Computed values

compound  method  remark  result  experimental value
RbSmSe$_{2}$(0001) contacted by PtSi(011), lattice match 2  r²SCAN+rVV10 with HSE06 band edges  this method failed a lab check: a barrier's change between two metals on one substrate; 4f levels left out  barrier height Φ$_{Bn}$ 2.47 eV; barrier height Φ$_{Bp}$ 0.0409 eV  -
MgTiO$_{3}$(0001) contacted by FeNi$_{3}$(111)  r²SCAN+rVV10 with HSE06 band edges  this method failed a lab check: a barrier's change between two metals on one substrate  barrier height Φ$_{Bn}$ 1.49 eV; barrier height Φ$_{Bp}$ 3.78 eV  -
R-3m Bi3Se4(0001) on Pnnm PtO2(110)  r²SCAN+rVV10 with HSE06 band edges  this method failed a lab check: a barrier's change between two metals on one substrate  barrier height Φ$_{Bn}$ 0.749 eV; barrier height Φ$_{Bp}$ 1.36 eV  -
Y$_{3}$Al$_{5}$O$_{12}$(100) contacted by ScPt$_{3}$(100)  r²SCAN+rVV10 with HSE06 band edges  this method failed a lab check: a barrier's change between two metals on one substrate  barrier height Φ$_{Bn}$ 2.03 eV; barrier height Φ$_{Bp}$ 4.22 eV  -
Fm-3m HoTe(100) on R3m GeTe(11-20)  r²SCAN+rVV10 with HSE06 band edges  this method failed a lab check: a barrier's change between two metals on one substrate; 4f levels left out  barrier height Φ$_{Bn}$ 0.435 eV  -
YSi deposited on CdZnTe$_{2}$(001)  r²SCAN with HSE06 band edges  this method failed a lab check: a barrier's change between two contacts on one III–V crystal; this method failed a lab check: a barrier's change between two nitrides or other such compounds on Si or Ge  barrier height Φ$_{Bn}$ 0.929 eV; barrier height Φ$_{Bp}$ 0.548 eV  -
cubic C(110) contacted by PdTe$_{2}$(0001)  r²SCAN+rVV10 with HSE06 band edges  this method failed a lab check: a barrier's change between two metals on one substrate  barrier height Φ$_{Bn}$ 3.80 eV; barrier height Φ$_{Bp}$ 1.50 eV  -
hexagonal BN(0001) contacted by ZrRu(110)  r²SCAN+rVV10 with HSE06 band edges  this method failed a lab check: a barrier's change between two metals on one substrate  barrier height Φ$_{Bn}$ 1.96 eV; barrier height Φ$_{Bp}$ 3.55 eV  -
hexagonal CdS(11$\bar{2}$0) contacted by RhSi(110)  r²SCAN+rVV10 with HSE06 band edges  this method failed a lab check: a barrier's change between two metals on one substrate  barrier height Φ$_{Bn}$ 0.224 eV; barrier height Φ$_{Bp}$ 1.97 eV  -
SiB$_{3}$(010) contacted by Au(100)  r²SCAN+rVV10 with HSE06 band edges  this method failed a lab check: a barrier's change between two metals on one substrate  barrier height Φ$_{Bn}$ 0.975 eV; barrier height Φ$_{Bp}$ 1.21 eV  -
cubic HfO$_{2}$(111) contacted by W$_{2}$C(101)  r²SCAN+rVV10 with HSE06 band edges  this method failed a lab check: a barrier's change between two metals on one substrate  barrier height Φ$_{Bn}$ 1.74 eV; barrier height Φ$_{Bp}$ 3.69 eV  -
TiN deposited on SiGe(110)  r²SCAN with HSE06 band edges  this method failed a lab check: a barrier's change between two nitrides or other such compounds on Si or Ge  barrier height Φ$_{Bn}$ 0.675 eV; barrier height Φ$_{Bp}$ 0.360 eV  -
Sr$_{3}$P$_{2}$O$_{8}$(01$\bar{1}$2) contacted by TiN(100)  r²SCAN+rVV10 with HSE06 band edges  this method failed a lab check: a barrier's change between two metals on one substrate  barrier height Φ$_{Bn}$ 2.42 eV; barrier height Φ$_{Bp}$ 5.11 eV  -
CdSnP$_{2}$(100) contacted by Cu(100)  r²SCAN+rVV10 with HSE06 band edges  this method failed a lab check: a barrier's change between two metals on one substrate  barrier height Φ$_{Bn}$ 0.544 eV; barrier height Φ$_{Bp}$ 0.655 eV  -
Pd(001) on Nb2O5(111) (B-type pentoxide structure)  r²SCAN+rVV10 with HSE06 band edges  -  barrier height Φ$_{Bn}$ 0.965 eV  -
W(110) on AlF3(11−20) (rhombohedral trifluoride structure)  r²SCAN+rVV10 with HSE06 band edges  -  barrier height Φ$_{Bn}$ 3.05 eV  -
SrZrN$_{2}$(10$\bar{1}$4) contacted by Pt$_{2}$Si$_{3}$(0001)  r²SCAN+rVV10 with HSE06 band edges  this method failed a lab check: a barrier's change between two metals on one substrate  barrier height Φ$_{Bn}$ -0.312 eV; barrier height Φ$_{Bp}$ 1.46 eV  -
interface between Ni(111) and corundum-structured Ga$_{2}$O$_{3}$(11$\bar{2}$0)  r²SCAN+rVV10 with HSE06 band edges  -  barrier height Φ$_{Bn}$ 1.01 eV  Ni on Ga2O3 (β): Schottky barrier for electrons = 1.1 eV (298 K, Ni/Au contact, ideality factor 1.08)
GeS(100) contacted by TiRe(100)  r²SCAN+rVV10 with HSE06 band edges  this method failed a lab check: a barrier's change between two metals on one substrate  barrier height Φ$_{Bn}$ 0.524 eV; barrier height Φ$_{Bp}$ 1.16 eV  -
Pnma NiSi(001) on I4/mmm Ca4As2O(001)  r²SCAN+rVV10 with HSE06 band edges  this method failed a lab check: a barrier's change between two metals on one substrate  barrier height Φ$_{Bn}$ 0.496 eV; barrier height Φ$_{Bp}$ 1.36 eV  -
ScAlN$_{2}$(110) [wurtzite (10-10)] contacted by Ba$_{3}$SnO(110)  r²SCAN+rVV10 with HSE06 band edges  this method failed a lab check: a barrier's change between two metals on one substrate  barrier height Φ$_{Bn}$ 1.04 eV; barrier height Φ$_{Bp}$ 3.17 eV  -
Pm-3m VRh3(100) on Pnma SrV2O6(001)  r²SCAN+rVV10 with HSE06 band edges  this method failed a lab check: a barrier's change between two metals on one substrate  barrier height Φ$_{Bn}$ 0.580 eV; barrier height Φ$_{Bp}$ 3.63 eV  -
P-3m1 Ti2O(0001) on F-43m InAs(111)A  r²SCAN+rVV10 with HSE06 band edges  this method failed a lab check: a barrier's change between two metals on one substrate  barrier height Φ$_{Bn}$ 0.0353 eV; barrier height Φ$_{Bp}$ 0.255 eV  -
AcOBr(001) contacted by Pa(101)  r²SCAN+rVV10 with HSE06 band edges  this method failed a lab check: a barrier's change between two metals on one substrate  barrier height Φ$_{Bn}$ 0.868 eV; barrier height Φ$_{Bp}$ 4.31 eV  -